Bi$_2$Cu$_2$ZrO$_4$S$_2$ (I4/mmm, No. 139) by r2SCAN meta-GGA => zirconium 4d occupation number per atom 1.6, normalized first moment of the occupied Zr 4d projected density of states about the VBM -5.59 eV, oxygen 2p occupation number per atom 4.9, normalized first moment of the occupied O 2p projected density of states about the VBM -4.78 eV, sulfur 3p occupation number per atom 4.9, normalized first moment of the occupied S 3p projected density of states about the VBM -3.84 eV
Nb$_3$SeS$_3$ (P6$_3$/m, No. 176) by r2SCAN meta-GGA => unscreened plasma energy of the conduction electrons 1.57 eV, smallest principal Drude plasma energy ħω_p 0.77 eV, first (lowest) plasmon energy 9.15 eV, solar absorptivity of the opaque material 61 %, VLT (10 nm film) 32 %, width of the energy range where the principal components of Re ε differ in sign 0.00 eV
RbK2AsCl6 (R3) by r2SCAN+rVV10 => rubidium 4p occupation number per atom 6.0, normalized first moment of the occupied Rb 4p projected density of states about the VBM -9.17 eV, potassium 3p occupation number per atom 6.0, normalized first moment of the occupied K 3p projected density of states about the VBM -11.96 eV, arsenic 4s occupation number per atom 2.0, normalized first moment of the occupied As 4s projected density of states about the VBM -8.84 eV
Y2CoInC (P4/mmm) by r2SCAN meta-GGA => yttrium 4d occupation number per atom 2.1, band center ε_4d − E$_F$ of occupied Y states -2.56 eV, cobalt 3d occupation number per atom 7.6, band center ε_3d − E$_F$ of occupied Co states -3.00 eV, indium 5s occupation number per atom 1.2, band center ε_5s − E$_F$ of occupied In states -6.08 eV
LiCaInN$_2$ (P2$_1$/c, No. 14) by r2SCAN meta-GGA => unsigned quadrupole coupling constant (QCC) of Ca 1.57 MHz, highest ν$_{NQR}$(Ca) 0.321 MHz, electric field gradient V$_{zz}$ at In 6.92 ×10²¹ V/m², EFG asymmetry (In) 0.53, unsigned quadrupole coupling constant (QCC) of In 129 MHz, highest ν$_{NQR}$(In) 21.0 MHz
LaZnSn (P$\bar{6}$m2, No. 187) by r2SCAN meta-GGA => ρ × λ (worst axis) 22.4 ×10⁻¹⁶ Ω m²
TiTa$_2$Al (P4/mmm, No. 123) by r2SCAN meta-GGA => heat of formation -0.19 eV atom⁻¹
CaY2Ga6 (P6/mmm) by r2SCAN meta-GGA => calculated electronic band gap 0.00 eV